Simulation summary

formula	method	remark	interfacial work of separation [J m-2]
Ni3Sn4(001) deposited on MgI2(0001)	r²SCAN+rVV10	this method failed a lab check: work of separation	0.27